Relaxed structures from a DFT study of interstitial H at the Sb core of the 90° Shockley partial in GaSb (F-43m)

They can include metastable forms and reference structures, such as a clean host or a free molecule. Learned potentials proposed many of the starting structures, and made any amorphous part.

The defect in the dipole's cell (Ga288HSb288, charge -1), relaxed in r2SCAN:
577
Lattice="21.2393 -21.3152 0.0118 23.7565 21.3152 -0.032 0 0 17.3492" pbc="T T T"
Sb 22.118 -18.212 0.022
Ga 24.592 -17.316 0.016
Sb 24.483 -14.66 0.01
Sb 16.971 -14.646 0.019
Ga 19.479 -13.755 0.019
Ga 26.947 -13.731 0.001
Sb 11.88 -11.106 0.025
Sb 19.441 -11.091 0.012
Ga 21.949 -10.209 0.006
Sb 21.978 -7.549 0.005
Ga 31.877 -6.753 0.007
Ga 24.485 -6.658 -0.003
Ga 9.303 -6.624 0.02
Ga 16.98 -6.647 0
Sb 31.922 -4.125 0.002
Sb 9.213 -3.959 0.022
Sb 24.601 -3.998 -0.005
Sb 39.179 -4.048 0.027
Ga 4.148 -3.105 0.023
Ga 19.651 -3.107 -0.003
Sb 20.003 -0.459 -0.004
Sb 41.321 -0.465 0.003
Ga 1.239 0.445 0.045
Sb 38.346 3.043 0.02
Sb 22.851 3.105 -0.009
Sb 15.516 3.236 -0.004
Ga 25.377 4.008 -0.011
Ga 40.835 4.006 0.006
Ga 17.993 4.059 -0.004
Sb 33.102 6.579 0.014
Sb 18.064 6.692 -0.001
Sb 25.499 6.666 -0.007
Ga 28.023 7.543 -0.003
Ga 35.632 7.51 0.004
Ga 20.547 7.572 -0.008
Sb 20.57 10.219 -0.002
Sb 28.062 10.207 -0.003
Ga 15.604 11.06 0.016
Ga 23.058 11.112 -0.009
Ga 30.581 11.091 0.011
Sb 23.02 13.767 -0.007
Sb 30.555 13.762 -0.003
Ga 18.035 14.622 0.002
Ga 25.513 14.656 -0.01
Sb 25.41 17.312 -0.012
Ga 20.389 18.194 -0.002
Ga 34.416 -3.355 0.13
Sb 3.78 -0.449 0.105
Ga 8.602 0.428 0.08
Ga 38.789 0.379 0.111
Ga 33.08 3.876 0.053
Sb 15.574 13.695 0.054
Sb 34.353 -0.714 0.268
Ga 14.944 0.677 0.339
Ga 12.657 0.664 1.339
Sb 13.225 -3.863 2.003
Sb 11.877 3.155 2.022
Sb 30.628 -11.097 2.138
Ga 13.171 -6.552 2.096
Ga 15.854 -3.046 2.14
Sb 31.049 -0.486 2.127
Ga 26.257 0.46 2.096
Sb 26.632 3.104 2.147
Ga 7.031 4.053 2.123
Ga 14.286 4.15 2.129
Ga 9.417 7.592 2.093
Sb 18.387 -18.202 2.193
Ga 20.872 -17.3 2.191
Sb 20.751 -14.646 2.182
Sb 28.19 -14.623 2.152
Ga 15.658 -13.798 2.189
Ga 23.242 -13.76 2.176
Sb 15.651 -11.109 2.175
Sb 23.197 -11.104 2.171
Ga 33.129 -10.279 2.153
Ga 10.623 -10.168 2.195
Ga 18.174 -10.209 2.183
Ga 25.685 -10.206 2.169
Sb 33.117 -7.655 2.154
Sb 25.706 -7.554 2.166
Sb 10.633 -7.47 2.182
Sb 18.208 -7.536 2.187
Ga 35.58 -6.756 2.248
Ga 20.736 -6.658 2.176
Ga 28.199 -6.676 2.154
Sb 5.457 -3.971 2.2
Sb 20.859 -3.995 2.18
Sb 28.294 -4.021 2.152
Ga 23.386 -3.094 2.162
Ga 30.787 -3.149 2.163
Ga 38.021 -3.061 2.201
Ga 7.964 -3.023 2.234
Sb 37.389 -0.503 2.166
Sb 16.407 -0.431 2.24
Sb 23.71 -0.443 2.15
Ga 18.897 0.449 2.197
Ga 42.525 0.457 2.159
Sb 4.596 3.098 2.174
Sb 19.145 3.104 2.167
Ga 36.972 3.846 2.19
Ga 21.641 4.005 2.163
Ga 29.209 3.959 2.151
Sb 29.296 6.635 2.157
Sb 36.89 6.558 2.169
Sb 21.76 6.661 2.161
Sb 14.351 6.76 2.162
Ga 31.846 7.49 2.195
Ga 16.844 7.569 2.168
Ga 24.259 7.563 2.161
Sb 16.851 10.201 2.179
Sb 24.302 10.222 2.163
Sb 31.87 10.189 2.175
Ga 19.326 11.101 2.166
Ga 26.808 11.115 2.162
Sb 19.285 13.746 2.168
Sb 26.786 13.778 2.163
Ga 21.761 14.644 2.163
Ga 29.295 14.68 2.168
Sb 21.651 17.293 2.159
Ga 24.12 18.194 2.154
Sb 23.788 20.852 2.165
Sb 35.606 -4.126 2.322
Ga 5.089 0.455 2.257
Sb 34.321 2.984 2.266
Sb 7.68 -0.359 2.418
Ga 33.561 0.42 2.538
Sb 12.666 -0.38 3.87
Ga 12.077 -2.976 4.226
Ga 38.807 0.409 4.175
Ga 10.672 4.108 4.221
Sb 10.656 6.736 4.246
Sb 24.481 -14.658 4.345
Ga 19.486 -13.759 4.349
Ga 26.958 -13.768 4.335
Sb 19.448 -11.099 4.344
Sb 26.906 -11.122 4.332
Ga 29.387 -10.251 4.313
Ga 14.392 -10.162 4.333
Ga 21.954 -10.215 4.34
Sb 21.984 -7.556 4.338
Sb 29.379 -7.62 4.32
Sb 14.407 -7.468 4.305
Ga 31.878 -6.843 4.318
Ga 24.485 -6.658 4.332
Sb 31.882 -4.229 4.305
Sb 24.601 -4.002 4.327
Sb 39.216 -4.048 4.347
Ga 19.614 -3.085 4.345
Ga 27.106 -3.112 4.318
Sb 27.357 -0.457 4.306
Sb 41.34 -0.459 4.323
Ga 29.841 0.441 4.252
Ga 1.254 0.455 4.342
Sb 15.434 3.101 4.273
Sb 22.863 3.107 4.328
Sb 30.434 3.053 4.347
Sb 38.355 3.058 4.343
Sb 8.206 3.226 4.326
Ga 17.919 3.988 4.329
Ga 25.391 4.008 4.317
Ga 40.847 4.006 4.323
Sb 18.033 6.642 4.333
Sb 25.513 6.672 4.322
Ga 20.521 7.54 4.328
Ga 35.632 7.5 4.339
Ga 13.128 7.604 4.33
Ga 28.039 7.56 4.319
Sb 13.12 10.225 4.333
Sb 20.556 10.192 4.328
Sb 28.087 10.233 4.324
Ga 23.043 11.096 4.331
Ga 30.612 11.138 4.333
Sb 23.009 13.751 4.331
Sb 30.62 13.828 4.328
Ga 18.051 14.624 4.341
Ga 25.499 14.642 4.329
Sb 25.387 17.297 4.326
Ga 20.42 18.199 4.335
Sb 22.128 -18.206 4.359
Ga 24.603 -17.308 4.356
Sb 16.98 -14.65 4.35
Sb 11.881 -11.113 4.357
Ga 16.953 -6.609 4.353
Ga 9.387 -6.502 4.359
Sb 17.041 -3.936 4.362
Sb 9.412 -3.791 4.362
Ga 4.115 -3.118 4.356
Sb 3.764 -0.459 4.358
Sb 19.976 -0.438 4.42
Ga 15.15 0.429 4.388
Ga 22.521 0.457 4.355
Ga 33.071 3.869 4.435
Sb 33.096 6.573 4.394
Ga 15.616 11.055 4.351
Sb 15.597 13.683 4.376
Ga 34.301 -3.295 4.482
Ga 8.792 0.66 4.692
Sb 33.841 -0.702 4.996
Ga 11.073 0.651 5.695
Sb 31.181 -0.665 6.235
Sb 37.743 -0.479 6.422
Sb 11.819 3.141 6.369
Ga 9.428 7.576 6.436
Sb 18.373 -18.204 6.531
Ga 20.864 -17.307 6.53
Sb 20.745 -14.65 6.523
Sb 28.189 -14.613 6.519
Ga 23.239 -13.766 6.517
Ga 15.707 -13.746 6.514
Sb 15.674 -11.075 6.498
Sb 23.191 -11.109 6.512
Sb 30.632 -11.102 6.479
Ga 10.623 -10.172 6.524
Ga 18.194 -10.198 6.51
Ga 25.68 -10.217 6.499
Ga 33.118 -10.244 6.511
Sb 25.697 -7.567 6.501
Sb 33.112 -7.618 6.514
Sb 10.632 -7.475 6.525
Sb 18.226 -7.535 6.503
Ga 20.749 -6.658 6.504
Ga 28.192 -6.705 6.491
Ga 13.166 -6.555 6.494
Sb 28.26 -4.061 6.49
Sb 5.43 -4.006 6.514
Sb 20.871 -4 6.498
Sb 13.213 -3.863 6.483
Ga 30.753 -3.262 6.457
Ga 7.923 -3.052 6.51
Ga 23.397 -3.099 6.497
Ga 37.979 -3.146 6.503
Sb 23.731 -0.45 6.511
Ga 26.233 0.48 6.489
Ga 42.561 0.462 6.476
Sb 4.596 3.112 6.516
Sb 19.12 3.094 6.502
Sb 26.614 3.121 6.495
Ga 14.304 4.007 6.458
Ga 21.631 3.992 6.493
Ga 29.169 4.005 6.483
Ga 37.062 3.978 6.52
Ga 7.042 4.066 6.522
Sb 36.955 6.648 6.505
Sb 14.33 6.656 6.477
Sb 21.753 6.653 6.496
Sb 29.279 6.668 6.498
Ga 16.814 7.535 6.5
Ga 24.258 7.548 6.492
Ga 31.821 7.535 6.527
Sb 16.84 10.177 6.516
Sb 24.298 10.208 6.496
Sb 31.86 10.218 6.51
Ga 19.322 11.072 6.498
Ga 26.805 11.095 6.495
Sb 19.294 13.717 6.495
Sb 26.774 13.756 6.494
Ga 21.764 14.642 6.502
Ga 29.28 14.65 6.492
Sb 21.667 17.295 6.502
Ga 24.136 18.203 6.503
Sb 23.849 20.869 6.504
Ga 35.6 -6.787 6.558
Sb 35.578 -4.158 6.605
Ga 15.806 -3.005 6.554
Sb 7.339 -0.436 6.615
Ga 4.859 0.45 6.566
Ga 18.665 0.453 6.579
Sb 34.536 3.05 6.609
Sb 16.064 -0.345 6.737
Ga 35.294 0.479 6.874
Sb 11.071 -0.413 8.203
Ga 30.122 0.446 8.502
Ga 29.412 -10.207 8.647
Sb 14.442 -7.518 8.641
Ga 11.709 -3.005 8.553
Sb 27.535 -0.454 8.579
Ga 38.907 0.421 8.588
Sb 30.473 3.088 8.619
Ga 10.685 4.087 8.557
Sb 10.647 6.714 8.603
Ga 13.131 7.559 8.641
Sb 13.124 10.185 8.647
Sb 22.126 -18.208 8.701
Ga 24.599 -17.309 8.694
Sb 24.491 -14.652 8.685
Sb 16.975 -14.64 8.691
Ga 19.484 -13.752 8.692
Ga 26.956 -13.718 8.676
Sb 11.881 -11.101 8.697
Sb 19.443 -11.088 8.686
Sb 26.921 -11.076 8.671
Ga 14.404 -10.196 8.67
Ga 21.952 -10.206 8.68
Sb 29.427 -7.562 8.66
Sb 21.981 -7.546 8.679
Ga 24.489 -6.655 8.671
Ga 31.92 -6.7 8.676
Ga 9.302 -6.622 8.694
Ga 16.979 -6.646 8.675
Sb 31.97 -4.051 8.67
Sb 39.207 -4.092 8.655
Sb 9.211 -3.958 8.697
Sb 17.099 -3.985 8.668
Sb 24.607 -3.994 8.668
Ga 4.153 -3.107 8.703
Ga 19.649 -3.106 8.672
Ga 27.118 -3.096 8.653
Sb 19.999 -0.458 8.673
Sb 41.4 -0.465 8.655
Ga 1.263 0.451 8.741
Ga 22.51 0.461 8.656
Sb 8.268 3.106 8.66
Sb 22.849 3.108 8.667
Sb 38.356 3.055 8.688
Sb 15.515 3.235 8.67
Ga 33.082 3.902 8.714
Ga 25.376 4.012 8.663
Ga 40.851 4.014 8.676
Ga 17.992 4.06 8.669
Sb 33.099 6.597 8.684
Sb 18.063 6.693 8.67
Sb 25.497 6.669 8.668
Ga 28.021 7.547 8.67
Ga 35.632 7.516 8.668
Ga 20.547 7.572 8.667
Sb 20.571 10.218 8.672
Sb 28.061 10.21 8.671
Ga 15.608 11.052 8.686
Ga 23.06 11.109 8.667
Ga 30.58 11.094 8.682
Sb 15.584 13.686 8.721
Sb 23.024 13.762 8.67
Sb 30.554 13.764 8.671
Ga 18.054 14.585 8.659
Ga 25.516 14.653 8.668
Sb 25.416 17.309 8.669
Ga 20.407 18.184 8.667
Ga 34.474 -3.262 8.822
Sb 3.795 -0.45 8.793
Ga 8.599 0.427 8.757
Ga 14.943 0.676 9.013
Sb 35.003 -0.683 9.307
Ga 12.656 0.663 10.013
Sb 37.61 -0.648 10.629
Sb 13.225 -3.862 10.678
Sb 31.082 -0.496 10.749
Sb 11.877 3.154 10.696
Sb 28.19 -14.623 10.827
Sb 15.65 -11.109 10.849
Sb 23.2 -11.101 10.845
Sb 30.625 -11.099 10.813
Ga 33.125 -10.286 10.825
Ga 25.689 -10.203 10.842
Sb 33.112 -7.662 10.827
Sb 25.712 -7.551 10.838
Ga 20.736 -6.658 10.849
Ga 28.206 -6.672 10.826
Ga 13.172 -6.55 10.771
Sb 28.3 -4.015 10.823
Ga 38.006 -3.262 10.844
Ga 30.796 -3.155 10.84
Ga 23.388 -3.092 10.834
Ga 15.853 -3.045 10.816
Sb 23.719 -0.442 10.818
Ga 26.272 0.461 10.757
Ga 42.519 0.467 10.842
Sb 19.144 3.107 10.841
Sb 26.634 3.107 10.818
Ga 36.939 3.85 10.843
Ga 21.64 4.008 10.839
Ga 29.209 3.963 10.821
Ga 7.032 4.053 10.799
Ga 14.286 4.149 10.803
Sb 29.296 6.639 10.828
Sb 36.885 6.562 10.834
Sb 21.758 6.664 10.839
Sb 14.351 6.758 10.836
Ga 9.416 7.59 10.767
Ga 16.845 7.564 10.841
Ga 24.259 7.563 10.838
Sb 24.301 10.222 10.841
Sb 31.868 10.197 10.848
Ga 19.328 11.096 10.843
Ga 26.808 11.114 10.84
Sb 19.287 13.741 10.846
Sb 26.786 13.776 10.841
Ga 21.762 14.638 10.839
Ga 29.296 14.677 10.846
Sb 21.652 17.289 10.836
Ga 24.122 18.193 10.833
Sb 18.391 -18.196 10.868
Ga 20.879 -17.296 10.868
Sb 20.753 -14.643 10.857
Ga 15.657 -13.799 10.86
Ga 23.245 -13.757 10.85
Ga 10.623 -10.166 10.868
Ga 18.173 -10.21 10.857
Sb 10.634 -7.468 10.857
Sb 18.208 -7.536 10.861
Ga 35.588 -6.818 10.929
Sb 5.459 -3.973 10.879
Sb 20.86 -3.994 10.853
Ga 7.965 -3.024 10.912
Sb 16.406 -0.43 10.915
Ga 5.094 0.455 10.943
Ga 18.895 0.451 10.872
Sb 34.286 3.006 10.937
Sb 4.598 3.098 10.852
Ga 31.842 7.502 10.867
Sb 16.854 10.195 10.851
Sb 23.783 20.852 10.851
Sb 35.565 -4.191 11.01
Sb 7.683 -0.36 11.098
Ga 33.537 0.436 11.191
Sb 12.667 -0.38 12.545
Ga 12.078 -2.976 12.902
Sb 41.235 -0.465 12.947
Ga 29.871 0.442 12.887
Ga 38.661 0.442 12.937
Sb 15.434 3.102 12.948
Ga 10.673 4.106 12.896
Sb 10.655 6.733 12.92
Sb 22.127 -18.207 13.037
Ga 24.602 -17.308 13.032
Sb 16.969 -14.656 13.024
Sb 24.48 -14.659 13.02
Ga 19.48 -13.765 13.023
Ga 26.957 -13.769 13.01
Sb 11.882 -11.111 13.03
Sb 19.444 -11.103 13.018
Sb 26.904 -11.123 13.006
Ga 29.385 -10.253 12.988
Ga 14.393 -10.162 13.007
Ga 21.952 -10.218 13.013
Sb 21.984 -7.558 13.01
Sb 29.376 -7.621 12.995
Sb 14.408 -7.467 12.979
Ga 31.876 -6.848 12.994
Ga 24.485 -6.658 13.003
Ga 16.954 -6.608 13.027
Ga 9.388 -6.504 13.036
Sb 31.878 -4.232 12.986
Sb 39.207 -4.061 13.048
Sb 24.604 -4.001 12.997
Sb 17.042 -3.935 13.036
Sb 9.414 -3.793 13.038
Ga 4.114 -3.119 13.034
Ga 19.615 -3.084 13.018
Ga 27.109 -3.108 12.989
Sb 3.753 -0.46 13.039
Sb 27.377 -0.453 12.966
Ga 1.238 0.452 13.03
Ga 22.528 0.457 13.024
Sb 22.865 3.107 13.001
Sb 30.435 3.059 13.016
Sb 38.318 3.09 13.006
Sb 8.207 3.225 13.001
Ga 17.919 3.988 13.005
Ga 25.393 4.006 12.991
Ga 40.841 3.997 12.994
Sb 18.033 6.643 13.01
Sb 25.514 6.67 12.997
Ga 20.52 7.543 13.007
Ga 35.631 7.503 13.013
Ga 13.127 7.6 13.003
Ga 28.04 7.557 12.995
Sb 13.117 10.22 13.005
Sb 20.553 10.196 13.011
Sb 28.088 10.231 13.001
Ga 15.618 11.03 13.028
Ga 23.042 11.096 13.009
Ga 30.613 11.137 13.01
Sb 23.006 13.752 13.011
Sb 30.621 13.826 13.005
Ga 18.049 14.608 13.024
Ga 25.497 14.642 13.006
Sb 25.384 17.297 13.005
Ga 20.406 18.198 13.001
Sb 19.98 -0.437 13.092
Ga 15.15 0.43 13.064
Ga 33.06 3.899 13.114
Sb 33.091 6.592 13.066
Sb 15.602 13.654 13.062
Ga 34.293 -3.287 13.164
Ga 8.796 0.659 13.37
Sb 33.795 -0.691 13.611
Ga 11.076 0.652 14.371
Sb 31.138 -0.669 14.914
Sb 11.821 3.141 15.045
Ga 30.746 -3.277 15.144
Ga 14.304 4.008 15.134
Ga 9.426 7.571 15.109
Sb 18.355 -18.208 15.205
Ga 20.853 -17.314 15.202
Sb 20.736 -14.656 15.198
Sb 28.187 -14.617 15.194
Ga 23.232 -13.772 15.191
Ga 15.706 -13.746 15.193
Sb 15.674 -11.075 15.172
Sb 23.185 -11.114 15.186
Sb 30.627 -11.108 15.153
Ga 33.114 -10.253 15.184
Ga 10.624 -10.175 15.201
Ga 18.194 -10.199 15.185
Ga 25.675 -10.222 15.173
Sb 25.69 -7.571 15.174
Sb 33.1 -7.63 15.192
Sb 10.634 -7.477 15.2
Sb 18.227 -7.536 15.177
Ga 35.592 -6.808 15.23
Ga 20.75 -6.658 15.178
Ga 28.182 -6.708 15.165
Ga 13.168 -6.556 15.169
Sb 28.25 -4.063 15.165
Sb 5.431 -4.007 15.189
Sb 20.873 -4 15.171
Sb 13.215 -3.864 15.157
Ga 37.953 -3.156 15.204
Ga 7.924 -3.053 15.185
Ga 23.399 -3.1 15.169
Ga 15.807 -3.005 15.229
Sb 23.738 -0.452 15.179
Sb 37.699 -0.489 15.192
Ga 4.861 0.448 15.239
Ga 42.457 0.447 15.152
Ga 26.243 0.477 15.155
Sb 4.596 3.11 15.19
Sb 19.121 3.094 15.177
Sb 26.615 3.119 15.169
Ga 21.632 3.991 15.167
Ga 29.172 3.997 15.161
Ga 37.048 3.987 15.215
Ga 7.041 4.064 15.196
Sb 14.329 6.657 15.153
Sb 21.754 6.652 15.172
Sb 29.282 6.662 15.173
Sb 36.953 6.655 15.182
Ga 16.815 7.532 15.179
Ga 24.259 7.547 15.167
Ga 31.822 7.533 15.211
Sb 16.839 10.173 15.2
Sb 24.298 10.207 15.172
Sb 31.861 10.216 15.188
Ga 19.317 11.081 15.181
Ga 26.805 11.093 15.17
Sb 19.283 13.729 15.191
Sb 26.775 13.755 15.17
Ga 21.754 14.65 15.177
Ga 29.28 14.649 15.168
Sb 21.65 17.306 15.179
Ga 24.122 18.207 15.174
Sb 23.781 20.867 15.165
Sb 35.562 -4.185 15.272
Sb 7.34 -0.437 15.289
Ga 18.669 0.453 15.253
Sb 34.524 3.065 15.267
Sb 16.067 -0.345 15.411
Ga 35.262 0.494 15.438
H 32.768 -0.655 16.907
Sb 11.073 -0.413 16.878
Ga 11.71 -3.006 17.228
Ga 30.084 0.433 17.202
Ga 10.686 4.088 17.232
Sb 26.906 -11.092 17.346
Ga 14.403 -10.199 17.346
Ga 29.395 -10.233 17.322
Sb 29.392 -7.596 17.335
Sb 14.442 -7.52 17.316
Sb 17.101 -3.986 17.342
Ga 27.11 -3.101 17.333
Sb 27.507 -0.457 17.267
Ga 22.516 0.458 17.327
Sb 8.269 3.106 17.334
Sb 30.466 3.075 17.301
Sb 10.647 6.715 17.278
Ga 13.131 7.56 17.317
Sb 13.122 10.187 17.324
